Simulation summary

Calculations on orthorhombic MgSnSiO₅ (space group Amm2, No. 38) (+2.4% uniaxial strain along [001]) with r2SCAN+SOC yield a m_h* (harmonic average over directions) of 2.837 m_e, a strain-induced change in total energy of 4.116 meV/atom and a σ (uniaxial, tension positive) of 4.871 GPa.
With PBE+SOC, we obtain for orthorhombic GeTeO₄ (space group Cmmm, No. 65) (at 15 GPa) (remark: doubtful: the gap is so narrow that the bands may be inverted) a m_h* (harmonic average over directions) of 0.581 m_e.